DFT results

crystal  space group  case  theory  result
PbLiCl₃  Ia-3  -  r2SCAN+rVV10  mass density 4.24 g/cm³; signed distance to the hull of all other phases (positive above) 47 meV/atom; E_coh 3.41 eV/atom
beta-strontium cyanamide  -  -  PBE  G 16 GPa; Young's modulus 45 GPa
CuNi4O5  C2/m  -  r2SCAN  total magnetic moment per atom 0.00 Bohr magnetons per atom
Al₂CsI₅Cl₂  Fdd2  -  PBE  mass density 1.75 g/cm³; signed distance to the hull of all other phases (positive above) 15 meV/atom; E_coh 2.83 eV/atom
ScK₂IO₆  Fm-3m  -  PBE  average volume per atom 13.2 A^3/atom
FeCeO₃ orthoferrite  -  -  r2SCAN+U  formation energy -2.82 eV/atom
MnCoLi₃O₅  C2/m  -  r2SCAN+U  maximum spin polarization of the current over all directions 0.0 %; maximal altermagnetic spin-splitting energy 0.00 eV; avg. altermagnetic splitting ΔE_avg 0.000 eV
WLi₃O₃F₃  P2₁/m  -  r2SCAN+rVV10  computed energy band gap 0.65 eV
iron(II) oxide (FeO)  Immm  element: Fe  PBEsol+U+V (U and V by linear response)  band gap calculated with PBEsol+U+V 2.38 eV
VI2  Pnma  -  PBE+D3  maximum on-site magnetic moment 2.49 μ_B; net magnetization 0.00 T; energetic preference for ferromagnetism over the lowest-lying alternative ordering -1 meV per magnetic atom
P₄ON₆  C2  -  r2SCAN+rVV10  formation energy -0.68 eV/atom
CoMnTi₂  Fm-3m  -  r2SCAN  average volume per atom 12.9 A^3/atom